Simulation summary

Compound, Functional, Work function [eV]
(1 1 0) Heusler Co2NbAl surface, r2SCAN meta-GGA, 4.45